[r²SCAN on HSE06 geometries] diamond cubic Si (Fd-3m), Sb on Si's site next to a vacancy of Si, charge -2, spin 1/2, about D3d symmetry (remark: probably depends on the cell's size; sensitive to the k-mesh): net spin magnetization summed over all Sb sites = 0.06 electrons, net spin magnetization summed over all Si sites = 0.94 electrons